Calculated properties

RbPbSmBr6 (P-31c) by DFT-HSE06 (remark: 4f levels left out) => theoretical band gap with SOC 4.19 eV, theoretical smallest same-k valence-to-conduction gap with SOC 4.20 eV
ErBiGeO5 (Pbca, no. 61) by DFT-HSE06 (remark: 4f levels left out) => theoretical band gap with SOC 4.50 eV, theoretical smallest same-k valence-to-conduction gap with SOC 4.56 eV
PbEr2S4 (Pnma, no. 62) by DFT-HSE06 (remark: 4f levels left out) => theoretical band gap with SOC 2.68 eV, theoretical smallest same-k valence-to-conduction gap with SOC 2.94 eV
NaCuPtO4 (C2/m, no. 12) by r2SCAN+U => theoretical band gap with SOC 0.00 eV